Simulation summary

ScHfZr6 (space group Amm2), Ti_{Hf}, substitution level 1/4 / r2SCAN+D3(BJ)-ATM / density of states within about 0.4 eV of the Fermi level: 0.879 states/eV per atom
CoPdAu2In (space group P3m1), Hg_{In}, substitution level 1/6 / r2SCAN+rVV10 / density of states within about 0.4 eV of the Fermi level: 0.454 states/eV per atom / net spin moment of the cell: 0.045 μB / largest spin moment on one atom: 2.144 μB
Sn3Te (space group P4/mmm), Sb substituting for Sn (next to 4 Sn and 2 Te), 1 in 24 / AM05 / density of states within about 0.4 eV of the Fermi level: 0.459 states/eV per atom
Ag4Al3 (space group R3m) / HSE (remark: doubtful) / density of states within about 0.4 eV of the Fermi level: 0.215 states/eV per atom
Cu3AsS4 (space group P-43m), Si_{S}, substitution level 1/16 / GGA-PBEsol (remark: doubtful: the average over energy may be far from the value at the Fermi level itself, and can even change the other way) / density of states within about 0.4 eV of the Fermi level: 0.395 states/eV per atom
IrCo6 (space group P-6m2), Pd_{Co} (site 4 of 7), doped with 2.08% palladium / r²SCAN / density of states within about 0.4 eV of the Fermi level: 0.853 states/eV per atom / spin polarisation near the Fermi level: -56.15 % / net spin moment of the cell: 86.6 μB / largest spin moment on one atom: 1.934 μB
HfTiV10 (space group C2/m) / LDA (VWN) / density of states within about 0.4 eV of the Fermi level: 1.610 states/eV per atom
AgCuZn2 (space group I-4m2), neutral V_{Zn} (site 2 of 2), 36-atom supercell / GGA-PBEsol / density of states within about 0.4 eV of the Fermi level: 0.255 states/eV per atom
La2Ag2SiSn (space group P3m1), neutral Ag_{Si}, 24-atom supercell / HSE (remark: doubtful: the cells may differ in a second way, such as a distortion that only some of them made, so their differences needn't come from the stated change) / density of states within about 0.4 eV of the Fermi level: 0.339 states/eV per atom
Ti2Rh9Cu (space group P4/mmm), neutral V_{Cu}, 48-atom supercell / HSE / density of states within about 0.4 eV of the Fermi level: 0.581 states/eV per atom
G-phase Ti6Ni7Al16, Co_{Ni} (site 1 of 2), substitution level 1/7 / r²SCAN / density of states within about 0.4 eV of the Fermi level: 0.382 states/eV per atom
Pt6AuGa (space group P4/mmm), Hg substituting for Au, 1 in 4 / r2SCAN+SOC / density of states within about 0.4 eV of the Fermi level: 0.808 states/eV per atom
NiCuSn6 (space group R-3), Co_{Ni}, substitution level 1/4 / BLYP / density of states within about 0.4 eV of the Fermi level: 0.488 states/eV per atom
Y6Zn5Sn (space group Immm), neutral V_{Y} (next to 2 Sn, 6 Y and 6 Zn), 24-atom supercell / HISS / density of states within about 0.4 eV of the Fermi level: 0.527 states/eV per atom
Nb2AlC MAX phase (space group P6_3/mmc) / mBEEF / density of states within about 0.4 eV of the Fermi level: 0.347 states/eV per atom
Co5Cu2 (space group R-3m) / r²SCAN / density of states within about 0.4 eV of the Fermi level: 0.693 states/eV per atom / spin polarisation near the Fermi level: -61.90 % / largest spin moment on one atom: 1.889 μB
Sr2CaPt7Si2 (space group C2/m) / r²SCAN / density of states within about 0.4 eV of the Fermi level: 0.333 states/eV per atom
Hf6ZrN7 (space group C2/m), O_{N} (site 3 of 4), substitution level 1/21 / HSE / density of states within about 0.4 eV of the Fermi level: 0.265 states/eV per atom
LaNi4Zn2 (space group I4/mmm), neutral Ni-on-Zn antisite, 28-atom cell / HSE / density of states within about 0.4 eV of the Fermi level: 0.421 states/eV per atom
K2TiRuO6 (space group Fm-3m) / GGA-PBEsol / density of states within about 0.4 eV of the Fermi level: 0.411 states/eV per atom
BaMg9Al3 (space group P-1) / r²SCAN / density of states within about 0.4 eV of the Fermi level: 0.374 states/eV per atom
Ag5Sn (space group C2/m) / WC / density of states within about 0.4 eV of the Fermi level: 0.267 states/eV per atom
NbGe2 (space group P3212), Cd substituting for Ge, 1 in 18 / HSE / density of states within about 0.4 eV of the Fermi level: 0.276 states/eV per atom
Ni2Si (space group P-62m), In_{Si} (11-fold site), substitution level 1/9 / BEEF-vdW (remark: doubtful: the average over energy may be far from the value at the Fermi level itself, and can even change the other way) / density of states within about 0.4 eV of the Fermi level: 0.398 states/eV per atom
V2ZnN (space group R-3m) / OFR2 / density of states within about 0.4 eV of the Fermi level: 0.702 states/eV per atom
Ta4Nb2Al7 (space group R3m) / r²SCAN / density of states within about 0.4 eV of the Fermi level: 0.570 states/eV per atom / energy of mixing from Ta6Al7 and Nb6Al7 in the R-3m structure: 1.276 meV/atom
TiPt3Se8 (space group P-3m1), neutral Se vacancy (site 3 of 4), 36-atom cell / MS0 / density of states within about 0.4 eV of the Fermi level: 0.266 states/eV per atom
MgSc2Al9 (space group P4/mmm), Hf_{Sc}, substitution level 1/8 / HSE / density of states within about 0.4 eV of the Fermi level: 0.327 states/eV per atom
Hf2Ta2C3 (space group R3m), neutral Hf interstitial, 28-atom cell / HSE (remark: doubtful: the average over energy may be far from the value at the Fermi level itself, and can even change the other way) / density of states within about 0.4 eV of the Fermi level: 0.311 states/eV per atom
Pd8Cu3 (space group C2/m) / r²SCAN / density of states within about 0.4 eV of the Fermi level: 1.161 states/eV per atom
Ag7Cu2 (space group R-3), Cd_{Cu}, substitution level 1/8 / HSE (remark: doubtful) / density of states within about 0.4 eV of the Fermi level: 0.207 states/eV per atom
MgRh2Si (space group Fm-3m), neutral Mg vacancy, 32-atom cell / LDA / density of states within about 0.4 eV of the Fermi level: 0.256 states/eV per atom